DFT results

With PBEsol, we obtain for the (100) Sr₂IrCuO₆ surface in No. 87 (slab thickness = 5.3 Å) (remark: not the ground state) a net magnetic moment of 0.00 μB/atom.
Calculations on the (100) matlockite-type gadolinium oxychloride surface (slab thickness = 3.9 Å) with r²SCAN yield a net magnetic moment of 2.33 μB/atom.
Calculations on the (110) NbMnIrAl surface in No. 216 (slab thickness = 6.4 Å) with r²SCAN yield a net magnetic moment of 1.00 μB/atom.
With r2SCAN+rVV10, we obtain for LaCo₂P₂ in No. 129 a net magnetic moment of 0.17 μB/atom. Experimentally, LaCo2P2 (tetragonal, I4/mmm) has a saturation moment per atom of 0.156 μB (magnetic measurement).